Simulation summary

[PBEsol+D3] SnSi₅C₆ (R3, rhombohedral), P_C center (site 2 of 4), 1 of 24 replaced (remark: doubtful: it includes the strain energy of another functional's geometry): substitution energy = 1.9 eV
[PET-OMAD-S (machine-learned potential)] HgSbP (P3m1), Ge substituting for Sb, 1 in 9: substitution energy = 0.0 eV
[HSE06] Sr₂Rh₂GeSi (P4mm, tetragonal), Ca_Sr center (next to 4 Rh and 4 Si), 1 of 8 replaced: substitution energy = 0.0 eV
[HSE06] Ti₇VSi₈ (Pmmm, orthorhombic), Ta_Ti center (site 5 of 5), 1 of 14 replaced: substitution energy = 0.6 eV
[r²SCAN] Pt₃AgCu₂Al₂ (Pmmm, orthorhombic), Pd_Cu center, 1 of 8 replaced: substitution energy = -0.3 eV
[TM] Cr₆GaAs (Pm3̄, cubic), Si_Ga center, 1 of 4 replaced: substitution energy = -1.3 eV
[WC] Ta₃Ni (Pm3̄n, cubic), Sc_Ta center, 1 of 24 replaced (remark: doubtful: it includes the strain energy of another functional's geometry): substitution energy = 0.1 eV
[rVV10] 1T-hafnium ditelluride (P3̄m1, trigonal), Pb_Hf center, 1 of 9 replaced: substitution energy = 2.4 eV
[r²SCAN] MnCo2Ge (Fm-3m), In substituting for Ge, 1 in 8: substitution energy = 1.4 eV
[PBEsol] SrLaNiO₄ (I4mm, tetragonal), Si_Ni center, 1 of 5 replaced (remark: doubtful): substitution energy = -5.1 eV
[PET-OMat-S (machine-learned potential)] Nb4ZnSnC2 (P-6m2), Cu substituting for Zn, 1 in 4: substitution energy = 0.5 eV
[r²SCAN] In₃Ga₃As₂Sb₄ (Pmm2, orthorhombic), Al_Ga center (site 1 of 3), 1 of 6 replaced: substitution energy = -0.1 eV
[MS1] LaTiO₃ (lanthanum titanium trioxide) (R3̄c, rhombohedral), Cl_O center, 1 of 18 replaced (remark: doubtful: it includes the strain energy of another functional's geometry): substitution energy = 4.7 eV
[OFR2] Sr₂In (P31m, trigonal), Mg_In center (6-fold site), 1 of 9 replaced (remark: doubtful: it includes the strain energy of another functional's geometry): substitution energy = 1.3 eV
[WC] BaLaZn₂Si₂ (P3̄m1, trigonal), Mg_Zn center, 1 of 8 replaced (remark: doubtful: it includes the strain energy of another functional's geometry): substitution energy = 0.6 eV
[LDA] orthorhombic tungsten diphosphide, Bi_W center, 1 of 12 replaced (remark: doubtful: it includes the strain energy of another functional's geometry): substitution energy = 5.6 eV
[LAK] Mg₅Ni (P6̄2m, hexagonal), Pt_Ni center, 1 of 6 replaced (remark: doubtful: it includes the strain energy of another functional's geometry): substitution energy = -2.3 eV
[MACE-MPA-0+D3(BJ) (machine-learned potential)] Rb₂SnAs₂ (Ibam, orthorhombic), P_As center, 1 of 12 replaced: substitution energy = 0.1 eV
[r²SCAN] VNi2Si3 (P-4m2), Ti substituting for V, 1 in 4: substitution energy = -1.1 eV
[r²SCAN] Ca2Pd (P31m), Zn substituting for Pd (site 2 of 2), 1 in 9: substitution energy = 1.1 eV
[MACE-MPA-0 (machine-learned potential)] Sn₂Ge₇Si₃ (Cm, monoclinic), Bi_Sn center (next to 3 Ge and 1 Si), 1 of 6 replaced: substitution energy = 0.6 eV
[r²SCAN] BaZrAs₂O₈ (C2/m, monoclinic), Sn_As center, 1 of 8 replaced (remark: doubtful: two programs disagree under PBEsol): substitution energy = 2.6 eV
[SevenNet-0 (machine-learned potential)] anti-CdI2-type Ti2O (P-3m1), Re substituting for Ti, 1 in 18: substitution energy = 2.5 eV
[HSE06] K₂HF (P4/mmm, tetragonal), Cs_K center (next to 4 F and 2 H), 1 of 16 replaced: substitution energy = 0.3 eV
[r²SCAN] TiNb₂C₂ (C2/c, monoclinic), Si_C center, 1 of 12 replaced: substitution energy = 3.4 eV
[WC] orthorhombic CaGe₂O₅, Se_Ge center (6-fold site), 1 of 8 replaced (remark: doubtful: it includes the strain energy of another functional's geometry): substitution energy = 4.0 eV
[HSE06] β-magnesium silicide, Ir_Mg center, 1 of 32 replaced (remark: doubtful: a missing or small moment may come from starting with too little spin, or none): substitution energy = 1.5 eV
[HSE06+D3(BJ)] HfZrSe₂Te₂ (P3m1, trigonal), Sc_Zr center (site 1 of 2), 1 of 6 replaced: substitution energy = -0.3 eV
[PET-OMat-S (machine-learned potential)] GeSi₇ (Pmn2₁, orthorhombic), In_Ge center, 1 of 4 replaced: substitution energy = 1.2 eV
[HSE06] stannite-type Cu₂HgGeS₄, Pt_Hg center, 1 of 4 replaced (remark: doubtful: it includes the strain energy of another functional's geometry): substitution energy = 1.0 eV
[PBEsol] Hg4STe3 (R3m), In substituting for Hg (site 4 of 4), 1 in 16: substitution energy = -0.4 eV
[HSE06] La₃Cu₂Al₃ (P2₁/m, monoclinic), Pb_Al center (9-fold site), 1 of 12 replaced: substitution energy = -0.7 eV